DFT results

When O in-diffusion at Ni/Si-terminated NiSi(111) (axes b < a < c, the most weakly bound atom of an adsorbed layer of 10.4 O atoms/nm² (8 per cell), with the others left on the surface, from its most stable site on the surface to that up to 2.15 Å deep) is calculated with RPBE on rescaled rev-vdW-DF2 geometries (remark: not checked against measurements; the layer reconstructs the surface, and other reconstructions may be lower; the saddle leads to a state with another adatom moved), the overall activation energy (no ZPE) is 1.22 eV.
We ran DD-PBE0 on HSE06 geometries on a vacancy–titanium defect pair (V<sub>N</sub>–Ti<sub>Si</sub>) in β-silicon nitride (P6<sub>3</sub>/m) (charge 0, spin 1/2, on the N site with 3 Si at a mean 1.73 Å, about Cs symmetry, nucleus: Ti with 4 N at 1.91 to 2.75 Å, part of the defect and with the most spin) (remark: not checked against measurements) and found that its e²qQ/h of ⁴⁷Ti is 24.0 MHz.
We ran HSE06 ΔSCF on r²SCAN+rVV10 geometries on an F atom (in F3Ge; bonded to Ge; one of 3 alike) of reacted GeF4 (split into F3GeHO (with OH from the slab, with no bond to the surface) and F (on Si)) on OH-terminated α-cristobalite SiO<sub>2</sub>(101) bearing 4.9 single Si–OH groups per square nanometer (coverage 0.61 per nm²) (remark: not checked against measurements; other products may be lower) and found that its F 1s core-level shift (CLS) from the line of F bound to Ge in gas-phase GeF<sub>4</sub> is -1.62 eV.
When an O vacancy with 2 F added, near the interface between amorphous SiO<sub>2</sub> and the amorphous InGaZnO<sub>4</sub> beneath it (model 2) (0.4 Å into the amorphous SiO2 from interface 1) is calculated with DFT (r2SCAN) (remark: one site in one model; includes a wider rearrangement of the stack; not checked against measurements), the passivation reaction energy at the midgap Fermi level of amorphous InGaZnO<sub>4</sub>, chemical potential set by F<sub>2</sub> molecules (negative if exothermic) is -8.20 eV and the reaction energy of defect + 2 HF → passivated defect + H<sub>2</sub> (negative if exothermic), Fermi level at mid-gap of amorphous InGaZnO<sub>4</sub> is -2.56 eV.
We ran HSE06 on r²SCAN geometries on an In atom (bonded to 6 O at 2.10 to 2.27 Å) in a-In–Ga–Zn–O with cation ratio In:Ga:Zn = 2:2:1 (defect-free, quenched sample 8) (remark: such values missed their lab check, which had only other elements; a learned potential made the glass) and found that its quadrupole coupling constant C_Q of ¹¹⁵In is 197 MHz.
We ran rev-vdW-DF2 on the reaction TiCpCl2* + Al(CH3)2Cl2* → Ti(CH3)CpCl2* + Al(CH3)Cl2* on Al-terminated Al3Ti(110) (remark: this method missed its lab check; only an estimate, as no saddle converged; further bonds break past the saddle) and found that its E<sub>TS</sub> − E<sub>IS</sub>, with the reactants adsorbed separately as the initial state is 1.85 eV.
When a perovskite SrTiO<sub>3</sub> supercell of 8 formula units with 1 Sr removed and 2 H added interstitially (lowest arrangement found, stress-free, space group Pm, pseudocubic axes a ≤ b ≤ c, single domain at 0 K and fixed strain) is calculated with DFT (PBEsol) (remark: the same calculation in r2SCAN+rVV10 missed its lab check; the cell is polar, so this may be a frozen ferroelectric's response; omits the quantum motion that keeps real SrTiO3 non-polar), the avg. static dielectric constant κ is 123, the static ε<sub>r</sub> (E ∥ a) is 117, the static dielectric constant along b is 211 and the static dielectric tensor component ε<sub>cc</sub> is 39.7.
When a suspended 0.85 nm diameter [0001]-oriented nanowire of hexagonal Co (cobalt) (P6<sub>3</sub>/mmc) (22 atoms per repeat) is calculated with r²SCAN on rescaled PBEsol geometries, the density of states at the Fermi level is 0.831 states/(eV atom).
When S at the (10-11)[1-210] symmetric tilt grain boundary in hcp Ru (substituting for Ru, 1.52 solute atoms per nm²) is calculated with r²SCAN + Landauer transport (remark: this method missed its lab check on pure metals' clean boundaries; may not be converged), the ΔRA relative to the clean boundary is 0.193 fΩ m², the specific resistance is 0.477 fΩ m², the average probability of electron reflection is 43.7 % and the G/A (Landauer) is 0.9149 ×10¹⁵ S/m².
We ran r²SCAN+rVV10 on Al in place of Zr at the 180° domain wall on (010) in polar orthorhombic (Pca21) ZrO2 (with the tetragonal pattern reversed and the polar layers in register, which is locally Pbca, charge -1, defect at (0, 0, 0) of the non-polar parent's cell, one defect per 54 Å² of wall, wall moving with oxygen crossing the cation plane) (remark: not checked against measurements) and found that its barrier to domain-wall motion in the defect-free reference, same wall area is 0.656 eV.
We ran hybrid DFT (HSE06) on nickel in an interstitial position (Ni<sub>i</sub>) in GaN (gallium nitride) (charge +2, spin 1, about C3v symmetry, nucleus: Ga with 4 N at 1.93 to 2.01 Å, 3.93 Å from the atom with the most spin, mean of 3 alike) (remark: the isotropic part lacks core polarization) and found that its principal value of A(⁶⁹Ga) closest to zero is 4.95 MHz, its intermediate-magnitude principal value of the ⁶⁹Ga hyperfine tensor is 5.23 MHz and its gallium-69 hyperfine parameter along the principal axis of strongest coupling is 9.76 MHz.
When rhodium in an interstitial position (Rh<sub>i</sub>) in alpha-alumina (R-3c) (net spin 2 μB at charge +1 and 1 μB at charge 0) is calculated with DD-r²SCAN (remark: such values missed their lab check), the vertical emission energy for radiative electron capture at charge state +1 is 1.15 eV, the vertical optical ionization energy, electron to the conduction band, initial charge state 0 is 5.62 eV, the vertical luminescence energy for valence-band hole capture, initial defect charge 0 is 4.53 eV and the optical ionization energy (vertical) for hole detrapping from charge +1 is 9.00 eV.
When the Si adatom on Os/Si-terminated CsCl-type OsSi(110) (ideal cut) is calculated with DFT (PBEsol) (remark: the same calculation in r2SCAN missed its lab check on pure metals' adatoms; this ideal face wouldn't be stable in equilibrium), the migration barrier along [001] is 0.67 eV, the activation energy for diffusion along [001] (formation + migration), stoichiometric crystal at 300 °C is 0.97 eV, the migration energy barrier transverse to [001] is 0.40 eV and the total activation energy of diffusion (E<sub>form</sub> + E<sub>mig</sub>), direction perpendicular to [001], stoichiometric crystal at 300 °C is 0.70 eV.
When a full inhibitor layer of acetylacetone (enol) (bound by Hacac + OH* → C5H7O2* + H2O) on amorphous Ta<sub>2</sub>O<sub>5</sub> with 4.7×10¹⁴ OH/cm² (1.27 nm² cell, 3.1 molecules per nm²) is calculated with r²SCAN+rVV10 (remark: this method missed its lab check on layers' densities and losses; one patch of a glass that a learned potential made; the slab has a lower form), the mean reaction energy, ΔE<sub>rxn</sub>, per molecule is -0.39 eV and the reaction energy of putting back the most weakly held molecule is 0.07 eV.
We ran ωB97M-V//ωB97X-D3(BJ) on gaseous La(NH2)2 (name: diamidolanthanum) and found that its lanthanum 6s content of the orbital vacated by vertical electron removal is 70 %, its lanthanum 5d content of the orbital vacated by vertical electron removal is 18 %, its portion of the vertically ionised orbital falling outside the shells occupied in the free atoms is 11 % and its RMS radius of the vertically ionized orbital is 2.4 angstrom.
We ran harmonic transition-state theory on rev-vdW-DF2 on the decomposition of chemisorbed or physisorbed AlFI<sub>2</sub> to surface-bound AlFI and I on Al/Rh-terminated RhAl(110) (remark: this method missed its lab check on barriers; a pose with a barely broken bond is lower) and found that its log10 of the reverse rate constant in s⁻¹ at 300 °C, per site at unit coverages is 10.8.
We ran scalar-relativistic ωB97M-V on the boron–lutetium neutral-atom pair in isolation (lowest electronic state found, relative to the separate atoms) (remark: not checked against measurements) and found that its pair potential V(r) at r = 0.15 Å is 10521.4 eV, its pair potential V(r) at r = 0.2 Å is 5797.8 eV, its pair potential V(r) at r = 0.25 Å is 3508.2 eV, its pair potential V(r) at r = 0.3 Å is 2279.3 eV, its pair potential V(r) at r = 0.35 Å is 1545.6 eV and its pair potential V(r) at r = 0.4 Å is 1073.9 eV.
When gaseous GaMe3(PMe3) (name: trimethyl(trimethylphosphine)gallium) is calculated with ωB97M-V//ωB97X-D3(BJ), the energy change on structural relaxation of the cation after vertical ionization is -1.09 eV.
When an O atom (neighbours Zn at 1.98 Å (which has 4 O), Zn at 2.00 Å (4 O), In at 2.17 Å (6 O), In at 2.22 Å (6 O); 4.87 Å from the defect) at interstitial H (charge 0; as H on metal; nearest metals Zn at 1.7 Å, Zn at 2.0 Å, Ga at 2.6 Å, Ga at 3.3 Å and In at 3.3 Å) in a-In–Ga–Zn–O with cation ratio In:Ga:Zn = 1:1:2 is calculated with DFT (r2SCAN) (remark: a learned potential made the glass; the structure isn't a minimum in HSE06; this form is never the stable one in HSE06), the s-like net spin within the atom's PAW radius is 0.001 electrons and the p-electron spin moment of the atom within its PAW sphere is 0.054 electrons.
We ran ωB97M-V//ωB97X-D3(BJ) on the dissociative (e,2e) ionization of gas-phase Fe(CO)(NO)<sub>2</sub> to CO⁺ and neutral Fe(NO)<sub>2</sub> (remark: not checked against measurements; spin-contaminated) and found that its thermochemical threshold at 0 K is 15.06 eV.
When a Zn atom (bonded to 4 O; 3.43 Å from the defect) at an O vacancy holding one H (charge -1; as H on metal; the missing O was bonded to 1 In, 1 Ga and 1 Zn; nearest metals Ga at 1.8 Å, Zn at 2.0 Å, In at 2.5 Å, Zn at 3.0 Å and Zn at 3.3 Å) in a-In–Ga–Zn–O with cation ratio In:Ga:Zn = 2:1:2 is calculated with LAK on r²SCAN geometries (remark: such values missed their lab check; a learned potential made the glass; it may ionize in a larger cell; metals trap two of the electrons, and in HSE06 such forms are almost never as stable as charge +1; includes a lasting rearrangement of the glass), the QCC C_Q for Zn-67 is 15.4 MHz.
We ran HSE06 + a hydrogenic model with r²SCAN's band mass on boron at the nitrogen position (B<sub>N</sub>) in InN (indium nitride) (remark: an unsure finite-size correction; this method missed its lab check) and found that its trap level E<sub>t</sub> − E<sub>v</sub> (+1/+2) is 0.66 eV, its trap depth E<sub>c</sub> − E<sub>t</sub> (+1/+2) is 0.02 eV, its trap level E<sub>t</sub> − E<sub>v</sub> (0/+1) is 0.68 eV and its trap depth E<sub>c</sub> − E<sub>t</sub> (0/+1) is 0.00 eV.
When an O atom (bonded to 1 In, 1 Ga and 1 Zn at 1.83 to 2.13 Å) in low-density a-InGaZnO<sub>4</sub> model with ρ = 5.53 g·cm⁻³ (defect-free, quenched sample 5) is calculated with LAK on r²SCAN geometries (remark: such values missed their lab check; a learned potential made the glass), the ¹⁷O quadrupole coupling constant (C_Q) is 4.76 MHz.
When the gas-phase ligand exchange SiH2I2 + SiH2Cl2 → SiH2ClI + SiH2ClI is calculated with transition-state theory with Eckart tunneling on r²SCAN-D4//ωB97X-D3(BJ) (remark: not checked against measurements), the log₁₀ of the rate coefficient in cm³ molecule⁻¹ s⁻¹ at 100 °C in the high-pressure limit is -35.3, the log₁₀ of the rate coefficient in cm³ molecule⁻¹ s⁻¹ at 200 °C in the high-pressure limit is -30.9, the log₁₀ of the rate coefficient in cm³ molecule⁻¹ s⁻¹ at 300 °C in the high-pressure limit is -28.1 and the log₁₀ of the rate coefficient in cm³ molecule⁻¹ s⁻¹ at 400 °C in the high-pressure limit is -26.1.